Simulation summary

formula; space group; case; functional; remark; result
YbCr2Si2; I4/mmm; Lu_Yb, substituted fraction x = 1/5; PBEsol; doubtful; "lattice constant a 3.720 Å; mean distance from the doped site to its 8 nearest neighbours 2.897 Å; change in volume per atom -0.200 %"
Mo5S3Se7; Cm; neutral Se interstitial, 45-atom cell; HISS; -; "computed widest gap near the Fermi level 1.516 eV; computed gap between filled and empty levels 1.516 eV"
LaPdSiGe; Amm2; -; HSE06; -; formation energy -0.96 eV per atom
Mn4Fe4Co; I4/mmm; -; r2SCAN; doubtful: it includes the strain energy of another functional's geometry; formation energy 0.23 eV per atom
ThPt2; I4/mmm; -; r2SCAN; -; formation energy -1.34 eV per atom
NaCaCrH6; F-43m; V_Ca⁰, supercell size: 36 atoms; LDA; -; "net spin moment of the cell 10 μB; largest spin moment on one atom 2.318 μB"
Y2ScAu2; P4/mbm; neutral O interstitial, 30-atom cell; TASK; -; density of states within about 0.4 eV of the Fermi level 0.916 states/eV per atom
Sb5Se8 (001); F-43m; slab thickness = 5.8 Å; HSE06; -; density of states within about 0.2 eV of the Fermi level 0.314 states/eV per atom